Simulation summary

DFT (r2SCAN) predicts that Ti2Mg3Al3 [Pmmm] has a mean density of states in a window of roughly ±0.2 eV centred on EF of 0.451 states/eV per atom.

r²SCAN+SOC gives Ta3Ti2W3 [Immm] (-0.8% uniaxial strain along [001]) a mean density of states in a window of roughly ±0.2 eV centred on EF of 0.993 states/eV per atom.

hybrid DFT (HSE06) gives TaSi3C2Ge2 [P-4m2] (remark: doubtful) a mean density of states in a window of roughly ±0.2 eV centred on EF of 0.294 states/eV per atom.

DFT (r2SCAN) gives Cu8Ge [I4/mmm] (+1% biaxial strain in the (001) plane, other dimensions held) a mean density of states in a window of roughly ±0.2 eV centred on EF of 0.278 states/eV per atom, an energy relative to the unstrained structure of 1.994 meV per atom and a mean in-plane stress (negative in compression) of 3.094 GPa.